DFT results

a-SiO₂ (4.1 OH/nm²), reaction O-H* + Si2Cl6 → O-Si(SiCl3)Cl2* + HCl, surface cell area 1.45 nm² by ωB97M-V//r2SCAN+rVV10 (remark: r2SCAN+rVV10 missed its lab check on barriers; one patch of a glass that a learned potential made; the saddle may be that of another motion; the slab has a lower form) → activation energy from the adsorbed state 0.86 eV, transition-state energy relative to the separated reactants 0.02 eV
H-capped silicon (100)-(2×1) surface, one H on each atom of the dimers, reaction Si-H* + SiCl4 → Si-SiCl3* + HCl, surface cell area 1.18 nm² by r2SCAN+rVV10 (remark: this method missed its lab check on barriers; other bonds change too) → activation energy from the adsorbed state 2.02 eV, transition-state energy relative to the separated reactants 1.72 eV, max ΔE‡ from a minimum on the path 2.07 eV
Si₀.₅Ge₀.₅(100) (2×1) reconstruction with one H on each atom of the dimers, etch step (*Si)2(*SiH)GeH + H2O(g) → (*Si)2GeH(OH) + *SiH2 (H2O breaking the Ge-Si dimer bond), Ge site, starting bonds (Å): H 1.54, Si 2.40, Si 2.41, Si 2.44, cell 1.22 nm² by rev-vdW-DF2//r2SCAN+rVV10 (remark: r2SCAN+rVV10 missed its lab check on barriers; one random arrangement of the alloy) → activation barrier relative to the adsorbed state 1.43 eV, transition-state energy relative to the separated reactants 1.21 eV, energy barrier for the back reaction 1.17 eV, largest cumulative energy rise between any state and a later one on the reaction pathway 1.43 eV
β-Si₃N₄(0001) surface with 6.0 NH₂/nm² and 6.0 NH/nm², reaction N-H* + MgCp2 → N-Mg(C5H5)* + CpH (first ligand exchange), 1.50 nm² supercell by RPBE//r2SCAN+rVV10 (remark: r2SCAN+rVV10 missed its lab check on barriers; a higher saddle may lie on the way) → activation barrier relative to the adsorbed state 1.28 eV, transition-state energy relative to the separated reactants 1.93 eV, backward barrier from the adsorbed products 0.48 eV
bare germanium (001) wafer surface, 2×1 reconstructed, reaction BH3(g) → BH2* + H* (dissociative adsorption) at the two atoms of one dimer (bare Ge and bare Ge), 2.56 nm² supercell by rev-vdW-DF2//r2SCAN+rVV10 (remark: r2SCAN+rVV10 missed its lab check on barriers) → activation barrier relative to the adsorbed state 0.18 eV, transition-state energy relative to the separated reactants -1.01 eV